Computed values

RPBE//rev-vdW-DF2 gives the decomposition of surface-bound SiH4 to surface-bound SiH3 and H on Rh(111) with 7.0 coadsorbed Cl atoms per nm² (supercell area of 1.01 nm²) (remark: not checked against measurements; an adsorbed state may be short-lived; it may split as it lands) a reaction energy for separately adsorbed reactants and products of 0.00 eV. rev-vdW-DF2 predicts that the reaction BO* → B* + O* on Si-terminated tetragonal MoSi2(112) (remark: not checked against measurements; the surface itself rearranges; an adsorbed atom has sunk below the surface) has a reaction energy for separately adsorbed reactants and products of 0.17 eV. optB88-vdW//r2SCAN+rVV10 gives the reaction HfCp(NMe2)3 → C11H22HfN3* + H* (by C-H scission; HfCp(NMe2)3 = (cyclopentadienyl)tris(dimethylamido)hafnium) at a full inhibitor layer of (dimethylamino)trimethylsilane (bound by SiMe3(NMe2) → SiC5H14N* + ½ H2; 1.9 per nm²) on bare Ru(0001) (1.57 nm² cell) (remark: not checked against measurements; the inhibitors move aside, over an unknown barrier) a ΔE_rxn (separated reactants → adsorbed products) of -0.71 eV. RPBE//rev-vdW-DF2 predicts that scission of a ring bond in cyclo[CCCH2CHCHCHCHCH]*, yielding CH2CHCHCHCHCHCC*, on Cu(111) (remark: not checked against measurements) has a reaction energy for separately adsorbed reactants and products of -0.07 eV. RPBE//rev-vdW-DF2 gives the formation of HF* and Al* from AlF* and H* on Mo(111) (remark: this method puts whole depositions too far uphill) a reaction energy for separately adsorbed reactants and products of 1.60 eV. HSE06-D3(BJ)//r2SCAN+rVV10 gives the reaction O-H* + (O)2WCl3* → (O)3WCl2* + HCl (later ligand exchange; following O-H* + WCl5 → O-WCl4* + HCl and then O-H* + O-WCl4* → (O)2WCl3* + HCl; the grafted W is bonded to two O of the surface) on OH-terminated amorphous SiO2 (4.1 OH/nm²) (1.45 nm² supercell) (remark: not checked against measurements; one patch of a glass that a learned potential made) an overall reaction energy to separated products, best site found of 1.02 eV. HSE06-D3(BJ)//r2SCAN+rVV10 gives the etch step F(g) → F (on its neighbour Si), with the surface's Si-Si parted (the first reaction of F• near the Si-Si back bond of (*Si)2(*SiF)SiF) on Si(100)-(2×1), with one F on each dimer atom (1.18 nm² cell) (remark: not checked against measurements) a reaction energy relative to the separated reactants of -3.13 eV. rev-vdW-DF2 predicts that Ti(CH3)2Cl2* → Ti(CH3)Cl2* + CH3* on the Al-terminated γ-TiAl (110) surface (remark: this method puts whole depositions too far uphill) has a reaction energy for separately adsorbed reactants and products of 0.39 eV. RPBE//rev-vdW-DF2 predicts that BH2* dissociation to BH* + H* at the (211) surface of iridium (remark: not checked against measurements) has a reaction energy for separately adsorbed reactants and products of -0.82 eV. ωB97M-V//r2SCAN+rVV10 gives the reaction N-H* + Ta(NMe2)5 → N-Ta(NMe2)4* + HNMe2 (Ta(NMe2)5 = pentakis(dimethylamido)tantalum) on amorphous Si3N4 surface with 4.3 NH2 nm⁻² and 4.3 NH nm⁻² (surface cell area 1.16 nm²) (remark: not checked against measurements; its edge-sharing tetrahedra may be unusually reactive; one patch of a glass that a learned potential made; the slab has a lower form) a ΔE_rxn (separated reactants → adsorbed products) of -1.44 eV, a net reaction energy with reactants and products at infinite separation of -0.73 eV, an energy of the separated products relative to the separated reactants, with surface annealing of -0.88 eV and a product desorption energy of 0.71 eV. optB88-vdW//rev-vdW-DF2 predicts that the HI(a) → H(a) + I(a) dissociation step on the Al-terminated Al3Ta(110) facet (remark: not checked against measurements) has a reaction energy for separately adsorbed reactants and products of -1.42 eV. RPBE//r2SCAN+rVV10 gives the ligand transfer F* + SiHCl(CH3)2 → Cl* + SiHF(CH3)2, which hands Cl to a top Ga atom (originally bonded to 3 F and 2 O) on fluorinated β-Ga2O3 (010) surface with an F coverage of 11.6 nm⁻² (1.37 nm² supercell) (remark: not checked against measurements; the ligand ends on another atom; the surface is metastable, as it has a lower form) a reaction energy ΔE = E(separated products) − E(separated reactants) of -0.54 eV. optB88-vdW//rev-vdW-DF2 predicts that the elementary step CHCCHCHC* + * → CCHCHC* + CH* on Ni(111) (remark: not checked against measurements) has a reaction energy for separately adsorbed reactants and products of 0.43 eV. r2SCAN+rVV10 predicts that the reaction H* + H* → H2(g) (recombinative desorption) at two neighbouring rebonded atoms at a step's foot (Ge-H and Ge-H) on H-terminated Si(001)-(2×1) stepped surface whose SB step edges are rebonded (4.73 nm² supercell) (remark: not checked against measurements) has a reaction energy with products at infinite separation of 1.69 eV, a ΔE_rxn (adsorbed products, before desorption) of 1.64 eV and an E_des of the gaseous product of 0.04 eV. rev-vdW-DF2 predicts that Zn(C2H5)(ads) → Zn(ads) + C2H5(ads) on W(110) (remark: this method puts whole depositions too far uphill) has a reaction energy for separately adsorbed reactants and products of -0.72 eV.